DFT results

When neutral V_Ge (site 2 of 3) in trigonal ordered Sn0.5Ge0.5Se [#156] (36-atom cell, chemical potentials of the pure elements) is calculated with PBEsol (remark: doubtful), the E_f is 0.6 eV.
We ran HSE06 on Ta5RhPt4 [P4/mmm] and found that its density of states within about 0.2 eV of the Fermi energy is 0.521 states/eV per atom.
When a 2D form of monoclinic ZrTeS4 [#12] (number of layers: 5) is calculated with MS-B86bl (remark: doubtful), the conduction-band effective mass is 0.24 m₀.
When the (101) surface of ThCr2Si2-type BaRu2As2 [I4/mmm] (7.8 Å film) is calculated with PBEsol, the work function Φ is 4.2 eV.